[r²SCAN-D4/SMD//B3LYP-D4] the aqueous cleavage of the Si-O bond of SiF3-OH by water (helped by H3PO4), 3 further explicit waters, etchant at 1 mol/L, an alternative to the lowest path found, associative path (remark: this method missed its lab check; a structure keeps a stray imaginary mode): ΔG‡ at 25 °C (maximum rise in G from the reactants or any prior minimum) = 36.9 kJ mol⁻¹
[ωB97M-V/C-PCM//B3LYP-D4] wet-etch step in which HF in water breaks the In-As bond of the InAs cluster model In(OH)₂(H₂O)-AsH₂, 4 additional explicit waters, etchant concentration 1 mol/L, via initial coordination of the entering group to the metal (remark: this method missed its lab check; the metal has fewer neighbors than in many solids, so may react far more easily than its film; the metal may hold too few waters; ωB97M-V's barriers on metals are below measured ones): free energy of activation ΔG_act (25 °C, max. rise from reactants or any prior minimum, even off-path) = 106.8 kJ mol⁻¹, log10 k (Eyring, per bond, k in s⁻¹, 25 °C, 1 M etchant) = -5.9
[ωB97M-V/SMD//B3LYP-D4] Si-O bond-breaking step in wet etching of low-k SiCOH (modeled by the Si(CH₃)(OH)₂-OSiH₃ cluster) by H₃PO₄ in water, with 6 extra explicit water molecules and 1 M etchant, via an associative route (remark: this method missed its lab check): ΔG‡ at 25 °C (maximum rise in G from the reactants or any prior minimum) = 69.5 kJ mol⁻¹, log10 k (Eyring, per bond, k in s⁻¹, 25 °C, 1 M etchant) = 0.6, log k2 (Eyring, per bond, k2 in M⁻¹ s⁻¹, 25 °C, infinite dilution) = 0.6
[PBE0-D3(BJ)/SMD//B3LYP-D4] reaction in which H₂O₂ in water oxidizes the cadmium–sulfur bond of the CdS model cluster Cd(OH)(H₂O)₂-SH, reactants plus 3 explicit H2O, etchant conc. 1 M, multistep oxidative route (remark: this method missed its lab check; the metal has fewer neighbors than in many solids, so may react far more easily than its film; the metal may hold too few waters; ωB97M-V's barriers on metals are below measured ones): ΔG‡ at 25 °C (maximum rise in G from the reactants or any prior minimum) = 117.8 kJ mol⁻¹, log10 k (Eyring, per bond, k in s⁻¹, 25 °C, 1 M etchant) = -7.8
[PBE0-D3(BJ)/SMD//B3LYP-D4] wet-etch step in which HCl in water breaks the V-O bond of the V₂O₅ cluster model VO(OH)₂-OVO(OH)₂, via initial addition of the incoming ligand to the metal, 1 M etchant as a preformed complex, 3 added explicit waters (remark: this method missed its lab check; the metal has fewer neighbors than in many solids, so may react far more easily than its film; the metal may hold too few waters; ωB97M-V's barriers on metals are below measured ones; forms with a further bridge, which can be much lower, were left out): ΔG‡ at 25 °C (maximum rise in G from the reactants or any prior minimum) = 55.1 kJ mol⁻¹, decadic logarithm of the Eyring–Polanyi rate per bond in s⁻¹ at 25 °C with the pre-formed etchant complex at 1 mol dm⁻³ = 3.1
[LC-ωPBE-D3(BJ)/SMD//B3LYP-D4] Si(SiH₃)F₂-H + H₂O₂ + F⁻ reaction in water oxidizing the Si-H bond (silicon cluster model), 3 extra explicit H2O, preassociated etchant at 1 mol/L, multistep oxidation (remark: this method missed its lab check): free energy of activation ΔG_act (25 °C, max. rise from reactants or any prior minimum, even off-path) = 96.3 kJ mol⁻¹, decadic logarithm of the Eyring–Polanyi rate per bond in s⁻¹ at 25 °C with the pre-formed etchant complex at 1 mol dm⁻³ = -4.1
[LC-ωPBE-D3(BJ)/SMD//B3LYP-D4] aqueous reaction in which H₂SO₅ oxidizes Si(OH)₃-H at its Si–H bond, 3 extra explicit H2O, preassociated etchant at 1 mol/L, multistep oxidation (remark: this method missed its lab check): ΔG‡ at 25 °C (maximum rise in G from the reactants or any prior minimum) = 111.7 kJ mol⁻¹, decadic logarithm of the Eyring–Polanyi rate per bond in s⁻¹ at 25 °C with the pre-formed etchant complex at 1 mol dm⁻³ = -6.8
[ωB97M-V/C-PCM//B3LYP-D4] aqueous cleavage of the Si-O bond of SiF-O at a bridgehead of the cage Si(OSiH2O)3SiH (a cluster model of SiO2) by HF2⁻, with 3 extra explicit water molecules and 1 M etchant, via an associative route other than the lowest route identified (remark: this method missed its lab check): ΔG‡ at 25 °C (maximum rise in G from the reactants or any prior minimum) = 49.3 kJ mol⁻¹
[ωB97M-V/C-PCM//B3LYP-D4] hydrolysis of GeH(SiH₃)(OH)–SiH₃ (a cluster mimicking SiGe) at the Ge–Si bond promoted by H₃PO₄(aq), 3 more waters included explicitly, 1 mol dm⁻³ etchant, proceeds directly with no adduct (remark: this method missed its lab check; ωB97M-V's barriers for Ge and SiGe are far above those from measured etch rates): ΔG‡ at 25 °C (maximum rise in G from the reactants or any prior minimum) = 176.0 kJ mol⁻¹, log10 k (Eyring, per bond, k in s⁻¹, 25 °C, 1 M etchant) = -18.0
[PBE0-D3(BJ)/SMD//B3LYP-D4] aqueous-phase hydrolysis of the Ge-Si linkage by H₃O⁺ in the GeH(SiH₃)₂-SiH₃ cluster representing SiGe, 3 more waters included explicitly, 1 mol dm⁻³ etchant, proceeds directly with no adduct (remark: this method missed its lab check; ωB97M-V's barriers for Ge and SiGe are far above those from measured etch rates): ΔG‡ at 25 °C (maximum rise in G from the reactants or any prior minimum) = 203.9 kJ mol⁻¹, log10 k (Eyring, per bond, k in s⁻¹, 25 °C, 1 M etchant) = -22.9
[LC-ωPBE-D3(BJ)/SMD//B3LYP-D4] attack of HF₂⁻, accompanied by NH₄⁺, that cleaves the Ge–Si bond of GeH₂(OH)-SiH₃ (a molecular model of SiGe) in water, associative mechanism, not the lowest pathway located, 3 additional explicit waters, preformed etchant complex at 1 mol/L (remark: this method missed its lab check; rough, as a constrained structure stands in for a saddle; ωB97M-V's barriers for Ge and SiGe are far above those from measured etch rates): ΔG‡ at 25 °C (maximum rise in G from the reactants or any prior minimum) = 162.3 kJ mol⁻¹
[PBE0-D3(BJ)/SMD//B3LYP-D4] hydrolysis of SiF₃–NHSi(CH₃)₃ (a cluster mimicking SiCN) at the Si–N bond promoted by H₃PO₄(aq), with 3 extra explicit water molecules and 1 M etchant, via an associative route other than the lowest route identified (remark: this method missed its lab check; ωB97M-V's Si-N barriers are far below those from measured etch rates): ΔG‡ at 25 °C (maximum rise in G from the reactants or any prior minimum) = 56.6 kJ mol⁻¹
[LC-ωPBE-D3(BJ)/SMD//B3LYP-D4] wet-etch step in which HF in water breaks the In-O bond of the In₂O₃ cluster model InCl₂(H₂O)-OIn(OH)₂(H₂O), 3 additional explicit waters, etchant concentration 1 mol/L, via initial coordination of the entering group to the metal (remark: this method missed its lab check; the metal has fewer neighbors than in many solids, so may react far more easily than its film; the metal may hold too few waters; ωB97M-V's barriers on metals are below measured ones; forms with a further bridge, which can be much lower, were left out): ΔG‡ at 25 °C (maximum rise in G from the reactants or any prior minimum) = 33.2 kJ mol⁻¹, log10 k (Eyring, per bond, k in s⁻¹, 25 °C, 1 M etchant) = 7.0
[r²SCAN-D4/SMD//B3LYP-D4] silicon nitride wet-etch step in which aqueous F⁻ with NH₄⁺ breaks the Si-N bond of the model cluster Si(NHSiH₃)(NH₂)₂-NH₂, associative mechanism, not the lowest pathway located, 3 additional explicit waters, preformed etchant complex at 1 mol/L (remark: this method missed its lab check; ωB97M-V's Si-N barriers are far below those from measured etch rates): ΔG‡ at 25 °C (maximum rise in G from the reactants or any prior minimum) = 38.1 kJ mol⁻¹
[LC-ωPBE-D3(BJ)/SMD//B3LYP-D4] bond-breaking attack by aqueous HF, with H₃O⁺ present, on the Ge–O bond of the Ge-silicate model cluster GeF₃–OSi(OH)₃, associative mechanism, not the lowest pathway located, 3 additional explicit waters, preformed etchant complex at 1 mol/L (remark: this method missed its lab check; rough, as a constrained structure stands in for a saddle): ΔG‡ at 25 °C (maximum rise in G from the reactants or any prior minimum) = 37.7 kJ mol⁻¹
[r²SCAN-D4/SMD//B3LYP-D4] breaking of the Si–O bond (Si(OH)₂-O in ring Si(OH)₂O(SiH₂O)₄, cluster model of SiO₂) by the H₂PO₄⁻ anion in aqueous solution, with 3 extra explicit water molecules and 1 M etchant, via an associative route other than the lowest route identified (remark: this method missed its lab check): ΔG‡ at 25 °C (maximum rise in G from the reactants or any prior minimum) = 53.9 kJ mol⁻¹